First-principles data

1. the gas-phase addition OsO4 + BH3 → OsH(O)3(BH2O): ωB97M-V//ωB97X-D3(BJ) (remark: not checked against measurements; DFT didn't confirm the whole path) TS enthalpy at 298 K relative to separated reactants (singlet pathway, step 2 of 2) -11.8 kJ/mol
2. adsorbate-free Ru (0001) facet, surface Ru atom (bonded to 9 Ru, and to C and Si of the adsorbate; 0.1 Å above the adsorbate-free surface's top heavy atom) beside the adsorbed product of the step SiMe3* → SiMe2* + Me* (earlier: SiMe3(NMe2) dissociates at its bond to NMe2), surface coverage 0.99 nm⁻²: PBEsol ΔSCF on r2SCAN+rVV10 geometries (remark: its lab check passed, but had no case like this; the product may have lower forms) Ru 3d5/2 core-electron binding energy (CEBE) from EF on a scale anchored to one measured line 279.77 eV, Ru 3d5/2 chemical shift referenced to the substrate's own Ru 3d5/2 line -0.22 eV
3. Si(100)-(2×1):H with one H per dimer atom, etch step F2(g) → F (on a further Si and a further Si) + F (on a further Si), with the surface's Si-Si and Si-Si parted (the first reaction of F2 near the Si-O back bond of (*O)2(*SiH)SiH; O inserted in two of its back bonds), 1.18 nm² slab model: r2SCAN+rVV10 outward supercell dipole with surface-bound products minus that of the starting surface 0.04 e Å
4. gaseous CF3CHF, name: 1,2,2,2-tetrafluoroethyl radical: binary-encounter-Bethe (BEB) theory on Hartree-Fock orbitals with an ωB97M-V threshold (remark: not checked against measurements) total electron-impact ionization cross section at 12 eV 0.0799 Å², total electron-impact ionization cross section at 15 eV 0.214 Å², total electron-impact ionization cross section at 20 eV 0.632 Å², total electron-impact ionization cross section at 30 eV 2.55 Å², total electron-impact ionization cross section at 50 eV 5.07 Å², total electron-impact ionization cross section at 70 eV 6.23 Å²
5. amorphous InZnO_x (In/Zn = 1/2), O atom (bonded to 1 In and 3 Zn; 3.26 Å from the defect) at an O vacancy holding two H (charge 0; as two H on metals; the missing O was bonded to 2 In and 2 Zn; nearest metals Zn at 1.9 Å, In at 2.1 Å, In at 2.2 Å, Zn at 3.0 Å and Zn at 3.3 Å): DFT-r2SCAN (remark: not checked against measurements; a learned potential made the glass; with the core hole its sign may differ) initial-state O 1s core-level binding energy shift relative to the O average in the defect-free film 0.14 eV, ΔEB(O 1s, initial state) with respect to the same site in the defect-free cell 0.04 eV
6. elementary step CH2OH* → HCHO* + H* on Si-terminated MoSi2(10-11) (hexagonal phase): harmonic transition-state theory on optB88-vdW//rev-vdW-DF2 (remark: the same calculation in rev-vdW-DF2 missed its lab check on barriers) log10 of the reverse rate coefficient in s⁻¹ per surface site at 300 °C, for unit coverages of the reacting species -0.6
7. Sr_Hf at the 180° domain wall on (100) in polar orthorhombic Hf0.5Zr0.5O2 (space group Pca2_1), with the tetragonal pattern reversed and the polar layers in register, cations ordered in planes that alternate along c, charge -2, defect at (0, 0, 0) of the non-polar parent's cell, one defect per 51 Å² of wall: HSE06 on r2SCAN+rVV10 geometries (remark: not checked against measurements; uncorrected for its images' field, which can attract the wall) energy of attraction between the defect and the domain wall (negative if they repel) 0.285 eV, energy difference between the two domains (absolute value) 0.011 eV
8. the intermediate in the aqueous cleavage of the Si-O bond of Si(OSi(OH)3)2F-OSi(OH)3 (a cluster model of SiO2) by F⁻, 3 further explicit waters, etchant at 1 mol/L, associative path; at this point: adduct: ωB97M-V/SMD//B3LYP-D4 Wiberg bond index of the Si–O bond to the leaving group 0.66, q_IAO(central Si) 1.97 e, charge of the departing O atom in the intrinsic atomic orbital basis -1.02 e
9. melt-quenched amorphous InGaZnO4 (quench rate 270 K/ps), O atom (bonded to 2 In, 1 Ga and 1 Zn; 3.93 Å from the defect) at interstitial H (charge -1; as H on metal; nearest metals Zn at 1.6 Å, In at 1.8 Å, Zn at 3.0 Å, Ga at 3.2 Å and In at 3.3 Å): HSE06 on r2SCAN geometries (remark: such values missed their lab check; a learned potential made the glass; usually not the lowest form at this charge; includes a lasting rearrangement of the glass; the sign means little, as η is near 1) C_Q(¹⁷O) 3.19 MHz
10. slab model of the orthorhombic Pca21 Hf0.5Zr0.5O2 (011) surface (free-standing, 8 cation layers), polar axis along c, alternating Hf/Zr layers, 1 F⁻ added to the positive face and 1 F substituted for O on the negative face per 1×2 cell (75 Å²): r2SCAN+rVV10 (remark: not checked against measurements) interplanar spacing of cation planes 7 and 8, indexed from the surface the polarization points toward 1.540 angstrom
11. anion dissociation (GeH(OH)⁻ → Ge(OH) + H⁻, gas phase): ωB97M-V//ωB97X-D3(BJ) (remark: not checked against measurements) 0 K dissociation energy 2.60 eV
12. N on O's site in a stack of amorphous SiO2 between Pt(111) electrodes, 1.3 Å from the electrode's outer plane at interface 1, at a site bonded to 2 Pt + 1 Si, 9.9×10¹³ per cm²: DFT-r2SCAN (remark: one site in one model; only its sign was checked against measurements) electron injection barrier shift (positive = EWF increase) -0.14 eV